Computed values

With r²SCAN, we obtain for Ag2CdO4 (space group I41/amd) an average on-site IFC (Ag) of 386 N/m, an average on-site IFC (Cd) of 127 N/m and an average on-site IFC (O) of 187 N/m.
Calculations on the As 3d5/2 core level of tetragonal NbAs (space group #109) with HSE06 (remark: The crystal has few states at the Fermi level, so the lifted electron may raise that level in the supercell, and the energy with it. In r2SCAN such crystals' lines lay up to 0.8 eV above those with the electron taken out) yield a XPS binding energy referenced to E_F of 40.55 eV.